DFT results

Compound  Case  Functional  Remark  Elastic constant C44 [GPa]  Elastic constant C55 [GPa]  Elastic constant C66 [GPa]
polar o-ZrO<sub>2</sub> with 6.25% of the cations replaced by Ge  (001) film with ε<sub>xx</sub> = ε<sub>yy</sub> = +1% in the film plane, one quasirandom Zr<sub>30</sub>Ge<sub>2</sub>O<sub>64</sub> supercell, monodomain, index 1 for the long axis, index 3 for the polarization direction relative to fluorite  DFT-LDA  not checked against measurements  78  62  98